Calculated properties

- CsAgAu2Se2 (#12), -1.6% biaxial strain in the (001) plane: HSE06 mean atomic volume 35 Å³/atom
- Sc2PtGa (#123): r²SCAN (remark: doubtful: differences from other cells or methods may come from unequal k-meshes, smearings or other settings) shear modulus (VRH average) 46.47 GPa, Young's modulus E in the Hill approximation 122.2 GPa, elastic stiffness coefficient c11 153.3 GPa, elastic stiffness coefficient c12 107.9 GPa, elastic stiffness coefficient c13 82.42 GPa, elastic stiffness coefficient c33 144.0 GPa
- NaTiS2 (#164): HSE06 (remark: doubtful: a missing or small moment may come from starting with too little spin, or none) computed band gap 0.0 eV
- Ti3NbSi2 (#63): PET-OMat-S (machine-learned potential) E_form -0.7 eV atom⁻¹
- In2Al2B3N7 (#44): PET-OMat-S (machine-learned potential) E_form -0.5 eV atom⁻¹
- Se2S (#1), -1.2% biaxial strain in the (001) plane: r2SCAN+rVV10 (remark: doubtful) direction-averaged hole mass m_h (harmonic mean) 1.375 m0
- SnMgSSe, atomically thin sheet: WC direction-averaged hole mass m_h (harmonic mean) 1.508 m0
- CsPbBr3 (Cmcm): HSE06 unit-cell parameter a 4.534 Å, unit cell dimension b 15.35 Å, cell length c 11.47 Å, calculated density 4.824 g cm⁻³, average distance from each atom to its closest neighbor 3.163 Å, min. Pb–1NN distance 3.017 Å [lab value: CsPbBr3 (orthorhombic, Pnma): density 4.86 g/cm³]
- La2YNi9 (R-3m): SevenNet-0 (machine-learned potential) E_form -0.3 eV atom⁻¹
- AgTiSnS4 (#74), +1% uniaxial strain along [001]: r²SCAN unit-cell parameter a 7.241 Å, unit cell dimension b 7.603 Å, cell length c 10.86 Å, calculated density 4.472 g cm⁻³, average distance from each atom to its closest neighbor 2.486 Å, min. Ag–1NN distance 2.492 Å
- MgCdS2 (Pmn21): sX-LDA (remark: doubtful: it includes the strain energy of another functional's geometry) total energy with respect to the Pmc21-ordered phase 2.469 meV atom⁻¹
- HfSiO4 (#141), -0.5% uniaxial strain along [001]: GAM (remark: doubtful) m_e* 3.69 m0